Task: estimate the r2SCAN result for In 3d core-level photoemission in Al3InSb4 (P-43m) (reference: indium, in space group 139).
Answer: BE relative to the VBM 443.92 eV, XPS binding energy shift 0.02 eV, initial-state BE shift -0.41 eV and screening contribution to the core-level shift 0.43 eV

Q: What does r²SCAN+rVV10 give for InSnTe (R-3m) (remark: Its ground state's k-mesh showed a far wider gap than its calculated bands have, so these runs had an insulator's smearing and k-points, and their numbers may be far off)?
A: The per-axis rms displacement of In atoms from equilibrium at 0 K is 0.046 Å, the per-axis rms displacement of Sn atoms from equilibrium at 0 K is 0.046 Å and the per-axis rms displacement of Te atoms from equilibrium at 0 K is 0.045 Å.

Task: estimate the r2SCAN result for WLaO4Cl (Pnma) (remark: has imaginary modes).
Answer: maximum imaginary frequency in the phonon spectrum (given as negative) -67 1/cm and maximum phonon frequency 1002 1/cm

Q: What does HSE06 give for SrGeRuO5 (C2/c)?
A: The high-frequency dielectric constant is 5.52, the refractive index (RI) is 2.35, the double refraction is 0.858, the sub-gap reflectivity R is 0.162 and the electronic polarisability is 14.7 Å³ per formula unit.

Q: What does r2SCAN give for HoB12 (Fm-3m)?
A: The temperature coefficient of resistivity at 300 K is 0.48 % per K, the resistivity ρ at T = 77 K is 0.81 uOhm cm, the resistivity of a 8 nm nanowire along the most favorable of the three axes at 300 K is 22 uOhm cm, the electronic mean free path λ at T = 300 K weighted by contribution to the current is 21 nm, the Drude momentum relaxation time at 300 K is 18 fs and the electronic thermal conductivity LσT at 300 K (Wiedemann–Franz) is 79 W/m-K.

Q: What does r2SCAN give for InAgSiS4 (I-4)?
A: The total (electronic + ionic) dielectric constant is 8.7.

Task: estimate the HSE06+SOC result for electrons in YScTeO6 (P-31c).
Answer: S (600 K, doping 1e+18 cm⁻³) -734 μV/K, S (600 K, doping 1e+19 cm⁻³) -536 μV/K, S (600 K, doping 1e+20 cm⁻³) -339 μV/K and S (600 K, doping 1e+21 cm⁻³) -153 μV/K

Task: estimate the r²SCAN+SOC result for hole carriers in PdNa2F4 (P21/c).
Answer: S (900 K, doping 1e+18 cm⁻³) 802 μV/K, S (900 K, doping 1e+19 cm⁻³) 605 μV/K, S (900 K, doping 1e+20 cm⁻³) 406 μV/K and S (900 K, doping 1e+21 cm⁻³) 203 μV/K